| formula | symmetry | system | functional | remark | result |
|---|---|---|---|---|---|
| MnFePdNi | #99 | (110) facet, 5.7 Å thin film | PBEsol | - | γ$_{surf}$ 2.07 J m-2 |
| Co$_{2}$PdNi | #47 | - | PBEsol | without LO-TO splitting | ω$_{max}$(Γ) 261 cm-1 |
| CsCaCl3 | Cmmm | neutral Li interstitial, under -1.5% of biaxial strain in the (110) plane (on the ordered crystal's own axes), 30-atom cell, from the pure elements | r2SCAN | doubtful: it includes the strain energy of another functional's geometry | E$_{f}$ 2.07 eV |
| YTeCl | #186 | (11$\bar{2}$0) facet, 4.2 Å thin film | r2SCAN | - | mean NN distance 2.703 Å; separation of the film's two opposite outermost atomic planes 2.953 Å; minimum nearest-neighbour distance 2.617 Å |